Calculated properties

| Formula | Space group | System | Method | Remark | Result |
|---|---|---|---|---|---|
| WTiNb2O8 | Pm | +1% uniaxial strain along [001] | PBE | - | DOS within ~0.4 eV of E_F 0.469 states/eV per atom |
| Co₃PtPd₂O₆ | C2/m | - | PW91 | - | DOS within ~0.4 eV of E_F 0.251 states/eV per atom |
| trilayer nickelate La438 | - | +1% equibiaxial strain in (001) | PBE | doubtful | DOS within ~0.4 eV of E_F 0.276 states/eV per atom |
| Ta3WMo4N4 | P4mm | -1.5% biaxial strain in the (001) plane | r2SCAN | - | DOS within ~0.4 eV of E_F 0.281 states/eV per atom |
| Os₄Al₁₃ | C2/m | +1.5% axial strain in the [100] direction | PW91 | - | DOS within ~0.4 eV of E_F 0.248 states/eV per atom |
| Mn2Fe2PdNi11 | Amm2 | -1% biaxial strain in the (100) plane | PBEsol | - | DOS within ~0.4 eV of E_F 0.845 states/eV per atom; spin polarization P close to the Fermi level -21.13 %; maximum atom-resolved spin moment 3.262 Bohr magnetons; strain energy 1.915 meV per atom; average of the two in-plane principal stresses (tension taken as positive) -2.719 GPa |
| ReWO₆ | Pmma | +3% axial strain in the [100] direction | PBEsol | - | DOS within ~0.4 eV of E_F 0.137 states/eV per atom; stress along the uniaxial loading direction (positive for tension) 7.069 GPa |
| W6Ir5Pt | Pmm2 | at 2.5 GPa | PW91 | - | DOS within ~0.4 eV of E_F 0.592 states/eV per atom |
| Ga₃In₃Sb₂As₄ | Pm | - | PBEsol | doubtful | DOS within ~0.4 eV of E_F 0.051 states/eV per atom |
| ScB2As3 | P-3m1 | at 4.5 GPa | PBE+D3(BJ) | - | DOS within ~0.4 eV of E_F 0.502 states/eV per atom |
| Cr5S8 | P-3m1 | at 2 GPa | LDA | - | DOS within ~0.4 eV of E_F 0.481 states/eV per atom; spin polarization P close to the Fermi level 65.66 %; maximum atom-resolved spin moment 2.964 Bohr magnetons |
| ReMoTe₄ | C2/m | +1.2% axial strain in the [010] direction | optB88-vdW | - | DOS within ~0.4 eV of E_F 0.405 states/eV per atom |
| β-Cu2P2O7 | C2/m | at 3 GPa | PBE | - | DOS within ~0.4 eV of E_F 0.452 states/eV per atom; maximum atom-resolved spin moment 0.000 Bohr magnetons |
| NbTaC₂ | C2 | - | PBEsol | - | DOS within ~0.4 eV of E_F 0.336 states/eV per atom; E − E(C2/m ordering) 0.087 meV per atom |
| Re₃WSe₂Te₆ | P3m1 | - | r2SCAN | - | DOS within ~0.4 eV of E_F 0.392 states/eV per atom; spin polarization P close to the Fermi level 60.20 %; maximum atom-resolved spin moment 0.903 Bohr magnetons |
| hexagonal pentamolybdenum trisilicide | - | -1% axial strain in the [0001] direction | r2SCAN | - | DOS within ~0.4 eV of E_F 0.766 states/eV per atom; strain energy 1.751 meV per atom; stress along the uniaxial loading direction (positive for tension) -3.600 GPa |